SnCuO<sub>2</sub> (space group Imma, orthorhombic), +2% biaxial strain in the (100) plane, other dimensions held / DFT (PBEsol) / average nearest-neighbor distance: 2.017 angstrom / minimum first-shell distance around O: 1.940 angstrom / longest center-to-vertex distance in the O coordination polyhedron: 1.940 angstrom
MnPtSi (space group F-43m, cubic) / DFT (PBE) / C12: 127.2 GPa / C44: 38.88 GPa / max. atomic spin moment m<sub>s</sub>: 3.245 μB / Voigt-Reuss-Hill Poisson ratio ν<sub>VRH</sub>: 0.403 / aggregate compressional wave velocity V<sub>P</sub>: 4.343 km s⁻¹ / polycrystalline shear wave velocity: 1.748 km s⁻¹
zinc-blende SiGe (space group F-43m), +3.6% biaxial strain in the (110) plane, other dimensions held / PET-MAD-S 1.6 (machine-learned potential) / lowest q = 0 optical phonon frequency ν<sub>opt</sub> (minus sign if imaginary): 374.7 cm^-1
PbCaC<sub>2</sub>O<sub>6</sub> (space group R-3, rhombohedral), on the lattice of CaCdC2O6 / DFT (PBEsol) / average nearest-neighbor distance: 1.495 angstrom / ⟨d<sub>NN</sub>⟩ (Pb site, 6-fold coordination): 2.465 angstrom
WTaS<sub>2</sub>Se<sub>2</sub> (space group P3m1, trigonal), +1% biaxial strain in the (0001) plane, other dimensions held / DFT (r2SCAN) / computed E<sub>gap</sub>: 0.00 eV
Ti<sub>3</sub>ZrSr<sub>4</sub>O<sub>12</sub> (space group Pmmm, orthorhombic), +1% biaxial strain in the (010) plane / DFT (r2SCAN) / unit-cell edge length a: 4.033 angstrom / cell parameter along the b axis: 5.573 angstrom / lattice parameter c: 11.34 angstrom / calculated density: 5.066 g cm⁻³ / average nearest-neighbor distance: 2.122 angstrom / minimum first-shell distance around Zr: 2.017 angstrom
Cu<sub>2</sub>CaO<sub>2</sub> (space group I4<sub>1</sub>/amd, tetragonal), +1.6% uniaxial strain along [110] / DFT (PBE) / atomic volume: 13.6 A^3/atom
Mn<sub>3</sub>HgS<sub>2</sub>Te<sub>2</sub> (space group P3m1, trigonal) / PET-OMat-S (machine-learned potential) / atomic volume: 27.8 A^3/atom